Simulation summary

DFT (PBEsol) run on ordered Cd0.25Zn0.75O in #156 finished: formation energy = -1.34 eV per atom
DFT (PBEsol) run on GeSe, sheet finished: lattice constant a = 3.945 Å, lattice constant b = 4.063 Å, mean distance to the nearest neighbour = 2.503 Å, height between the outermost atoms = 2.643 Å, shortest distance from Ge to its first shell of neighbours = 2.503 Å, longest distance from Ge to its first shell of neighbours = 2.667 Å
DFT (PBE) run on SnSi3 in R3, on the lattice of GeSi3 finished: mean distance to the nearest neighbour = 2.341 Å, mean distance from the Sn site to its 4 nearest neighbours = 2.539 Å
DFT (PBEsol) run on ordered Hf0.5Ti0.5Ge in #31 finished: volume = 16.9 Å³ per atom